Simulation summary

Co2 Pd1 Pt1 (P3m1, trigonal)
functional: rMS-RPBEl
magnetic moment per atom: 1.09 μ_B/atom

As1 Ca1 H1 Mn1 (P4/nmm, tetragonal), at 10 GPa
functional: v2-sregTM
magnetic moment per atom: 0.43 μ_B/atom

Al4 Co1 Ni3 (P4/mmm, tetragonal)
functional: hybrid DFT (HSE06)
magnetic moment per atom: 0.22 μ_B/atom

B2 Co3 Zn2 (Cmmm, orthorhombic), spins alternating (100) planes
functional: DFT-PBEsol
magnetic moment per atom: 0.00 μ_B/atom

Co4 Cu3 Fe1 (Pmmm, orthorhombic), +3% biaxial strain in the (100) plane
functional: r2SCAN-L
magnetic moment per atom: 1.19 μ_B/atom

Co2 Ga1 Ir2 Mn2 Si1 (P-4m2, tetragonal)
functional: DFT-PBEsol
magnetic moment per atom: 1.13 μ_B/atom

Pt1 S6 Ti1 V1 (Cm, monoclinic), on the lattice of TiVPtSe6
functional: r2SCAN+D3(BJ)
magnetic moment per atom: 0.11 μ_B/atom

Al2 Co4 In1 Mn1 (Pmmm, orthorhombic)
functional: PBEsol+SOC
magnetic moment per atom: 0.59 μ_B/atom

Cl6 Mo1 Ni1 (R-3, rhombohedral)
functional: hybrid DFT (HSE06)
magnetic moment per atom: 0.00 μ_B/atom

F6 Fe1 Mn1 (R-3, rhombohedral)
functional: DFT-PBEsol
remark: not the ground state
magnetic moment per atom: 0.98 μ_B/atom

α-Fe, -1.6% uniaxial strain along [111]
functional: WC
magnetic moment per atom: 2.06 μ_B/atom
experiment: unstrained Fe (bcc, Im-3m): saturation moment per atom 2.2 μB (0 K)

VCrFe4Pt18 (I4/mmm)
functional: DFT-PBEsol
remark: not the ground state
magnetic moment per atom: 0.89 μ_B/atom

TiMnTe4 (C2/m), +0.8% biaxial strain in the (100) plane
functional: r2SCAN+rVV10
magnetic moment per atom: 0.57 μ_B/atom

Co1 Ge1 La1 (P4/nmm, tetragonal), -1.5% biaxial strain in the (001) plane
functional: mBEEF
magnetic moment per atom: 0.11 μ_B/atom

MnBeSe2 (P-4m2), spins up-up-down
functional: PBEsol+SOC
magnetic moment per atom: 0.42 μ_B/atom

Hf1 O4 V1 (C2/m, monoclinic), +2.4% biaxial strain in the (001) plane, other dimensions held
functional: DFT (r2SCAN)
magnetic moment per atom: 0.17 μ_B/atom

Fe1 Mn1 (P-6m2, hexagonal), P-6m2 order with 64% unlike pairs
functional: hybrid DFT (HSE06)
magnetic moment per atom: 3.38 μ_B/atom

Al1 O6 Sc1 Ti2 (R3, rhombohedral), on the lattice of ScTi2VO6
functional: MS0
magnetic moment per atom: 0.20 μ_B/atom

L10 MnGa (P4/mmm)
functional: DFT-PBEsol
remark: not the ground state
magnetic moment per atom: 0.00 μ_B/atom

Mn6PtAl (Pm-3)
functional: DFT (LDA)
magnetic moment per atom: 2.01 μ_B/atom

Fe6 In1 Sb1 (P4/mmm, tetragonal)
functional: DFT (r2SCAN)
magnetic moment per atom: 2.01 μ_B/atom

cubic KMnCl3
functional: HISS
magnetic moment per atom: 0.00 μ_B/atom

Ba1 F6 Mo1 (R-3, rhombohedral), +3.38% shear strain between [11-20] and [0001]
functional: DFT (r2SCAN)
magnetic moment per atom: 0.25 μ_B/atom

Br2 Fe1 I2 Li1 (C2, monoclinic), -1.5% biaxial strain in the (001) plane
functional: DFT (r2SCAN)
magnetic moment per atom: 0.00 μ_B/atom